According to rev-vdW-DF2//r2SCAN+rVV10, Mo(CO)6 adsorbed on amorphous Si3N4 with 4.3 NH2 and 4.3 NH per nm² (1.16 nm² cell) (remark: not checked against measurements; one patch of a glass that a learned potential made; the slab has a lower form) has a molecular adsorption energy (negative if bound) of -0.41 eV.